First-principles data

With Boltzmann equation in the hybrid HSE06, we obtain for MgMnO3 (space group R-3) (remark: without scattering by spins) a κ_ph anisotropy ratio (max/min, 300 K, HSE06-BTE) of 1.40, a smallest eigenvalue of the HSE06 κ_l tensor at room temperature of 16.74 W/mK and a mean phonon thermal conductivity at room temperature from Boltzmann transport with the HSE06 hybrid functional of 21.26 W/mK.
With Boltzmann equation in the hybrid HSE06, we obtain for MoO3Y (space group Pnma) (remark: without scattering by spins) a κ_ph anisotropy ratio (max/min, 300 K, HSE06-BTE) of 1.50, a smallest eigenvalue of κ_lat (HSE06, phonon BTE, T = 300 K) of 2.08 W/mK and a mean phonon thermal conductivity at room temperature from Boltzmann transport with the HSE06 hybrid functional of 2.46 W/mK.
With Boltzmann equation in the hybrid HSE06, we obtain for MgO10V4 (space group P-1) (remark: without scattering by spins) a κ_ph anisotropy ratio (max/min, 300 K, HSE06-BTE) of 1.50, a smallest eigenvalue of κ_lat (HSE06, phonon BTE, T = 300 K) of 5.44 W/mK and a HSE06 lattice thermal conductivity κ_lat at room temperature, averaged over x, y and z of 6.99 W/mK.
Calculations on LaMoO4 (space group C2/c) with Boltzmann equation in the hybrid HSE06 (remark: without scattering by spins) yield a κ_ph anisotropy ratio (max/min, 300 K, HSE06-BTE) of 1.35, a smallest eigenvalue of κ_lat (HSE06, phonon BTE, T = 300 K) of 1.96 W/mK, a mean phonon thermal conductivity at room temperature from Boltzmann transport with the HSE06 hybrid functional of 2.29 W/mK and an isotropically averaged κ_ph for 20 nm grains at room temperature at the HSE06 level of 1.57 W/mK.
With Boltzmann equation in the hybrid HSE06, we obtain for Cu3ZnV4O14 (space group P1) (remark: without scattering by spins) a κ_ph anisotropy ratio (max/min, 300 K, HSE06-BTE) of 2.34, a smallest eigenvalue of κ_lat (HSE06, phonon BTE, T = 300 K) of 1.00 W/mK, a mean phonon thermal conductivity at room temperature from Boltzmann transport with the HSE06 hybrid functional of 1.80 W/mK and an isotropically averaged κ_ph for 20 nm grains at room temperature at the HSE06 level of 1.32 W/mK.
Calculations on MnO9Sr3Ti2 (space group P-3m1) with Boltzmann equation in the hybrid HSE06 (remark: without scattering by spins) yield a κ_ph anisotropy ratio (max/min, 300 K, HSE06-BTE) of 1.00, a smallest eigenvalue of κ_lat (HSE06, phonon BTE, T = 300 K) of 7.37 W/mK and a HSE06 lattice thermal conductivity κ_lat at room temperature, averaged over x, y and z of 7.38 W/mK.
Calculations on columbite-(Mn) (manganese niobate) with Boltzmann equation in the hybrid HSE06 (remark: without scattering by spins) yield a κ_ph anisotropy ratio (max/min, 300 K, HSE06-BTE) of 1.68, a smallest eigenvalue of the HSE06 κ_l tensor at room temperature of 3.66 W/mK and a mean phonon thermal conductivity at room temperature from Boltzmann transport with the HSE06 hybrid functional of 4.53 W/mK.
With Boltzmann equation in the hybrid HSE06, we obtain for Ca2FeNbO6 (space group P2_1/c) (remark: without scattering by spins) a κ_ph anisotropy ratio (max/min, 300 K, HSE06-BTE) of 1.13, a smallest eigenvalue of κ_lat (HSE06, phonon BTE, T = 300 K) of 4.28 W/mK and a HSE06 lattice thermal conductivity κ_lat at room temperature, averaged over x, y and z of 4.61 W/mK.
With Boltzmann equation in the hybrid HSE06, we obtain for N3Sc4Tl (space group P6_3/mmc) (remark: without scattering by electrons; metallic, and in good metals electrons carry most of the heat; the lattice part leaves out scattering by electrons, so may be too high) a κ_ph anisotropy ratio (max/min, 300 K, HSE06-BTE) of 2.82, a smallest eigenvalue of κ_lat (HSE06, phonon BTE, T = 300 K) of 7.71 W/mK and a HSE06 lattice thermal conductivity κ_lat at room temperature, averaged over x, y and z of 17.09 W/mK.
With Boltzmann equation in the hybrid HSE06, we obtain for distrontium cuprate (space group Immm) (remark: without scattering by spins) a κ_ph anisotropy ratio (max/min, 300 K, HSE06-BTE) of 1.38, a smallest eigenvalue of κ_lat (HSE06, phonon BTE, T = 300 K) of 6.93 W/mK, a mean phonon thermal conductivity at room temperature from Boltzmann transport with the HSE06 hybrid functional of 8.25 W/mK and an isotropically averaged κ_ph for 20 nm grains at room temperature at the HSE06 level of 3.85 W/mK.
With Boltzmann equation in the hybrid HSE06, we obtain for grattarolaite (Fe3O7P) (space group R3m) (remark: without scattering by spins) a κ_ph anisotropy ratio (max/min, 300 K, HSE06-BTE) of 1.00, a smallest eigenvalue of κ_lat (HSE06, phonon BTE, T = 300 K) of 5.21 W/mK and a HSE06 lattice thermal conductivity κ_lat at room temperature, averaged over x, y and z of 5.21 W/mK.
Calculations on Sn3Te4 (space group R-3m) with Boltzmann equation in the hybrid HSE06+D3 (remark: without scattering by electrons; metallic, and in good metals electrons carry most of the heat; the lattice part leaves out scattering by electrons, so may be too high) yield a κ_ph anisotropy ratio (max/min, 300 K, HSE06-BTE) of 2.14, a smallest eigenvalue of κ_lat (HSE06, phonon BTE, T = 300 K) of 1.18 W/mK and a mean phonon thermal conductivity at room temperature from Boltzmann transport with the HSE06 hybrid functional of 2.08 W/mK.